PBE run on MnNi2Si in Fm-3m, No. 225 finished: density of states within about 0.2 eV of the Fermi level = 0.650 states/eV per atom, mean Fermi velocity = 4.218 10⁵ m/s, spin polarisation near the Fermi level = -29.10 %, largest spin moment on one atom = 3.667 μB
SCAN run on B2 TiCo in Pm-3m, No. 221 finished: density of states within about 0.2 eV of the Fermi level = 0.558 states/eV per atom, mean Fermi velocity = 4.452 10⁵ m/s, spin polarisation near the Fermi level = 54.91 %, largest spin moment on one atom = 1.391 μB
r2SCAN run on Sn2P in I4_1/amd, No. 141, +0.75% biaxial strain in the (001) plane finished: density of states within about 0.2 eV of the Fermi level = 0.352 states/eV per atom
vdW-DF-cx run on TaWSSe3 in P3m1, No. 156 finished: density of states within about 0.2 eV of the Fermi level = 0.437 states/eV per atom